First-principles data

first intermediate in the aqueous cleavage of the Zr-O bond of ZrF3-OSi(OH)3 (a cluster model of a silicate of Zr) by HCl, 3 further explicit waters, etchant at 1 mol/L, its parts already together, a path on which the metal first binds the new group; at this point: with the bond whole and a new group other than water on the metal
functional: B3LYP-D4/C-PCM
Zr(central)–O(leaving) bond length: 2.015 angstrom
internuclear separation R(Zr–Cl) of the new bond: 2.545 angstrom
bond angle between the newly attached and departing groups: 167 deg

TS1 for Zr-O cleavage of Zr(OH)₃-OZr(OH)₃ (ZrO₂ cluster model) by aqueous F⁻, 2 further explicit waters, etchant at 1 mol/L, a path on which the metal first binds the new group; at this point: Zr-F forms
functional: B3LYP-D4/C-PCM
Zr(central)–O(leaving) bond length: 1.932 angstrom
magnitude of the imaginary wavenumber: 87 cm^-1
internuclear distance of the nascent Zr–F bond: 3.144 angstrom
angle θ between the incipient bond and the bond to the leaving group (LG): 78 deg